Computed values

[PBE+D3] tetragonal LuNaSSe in I41md: hole effective mass (harmonic mean over directions) = 0.509 m_e
[PET-OMat-S (machine-learned potential)] orthorhombic PdNi6AuIn4 in Pmm2: enthalpy of formation = -0.07 eV per atom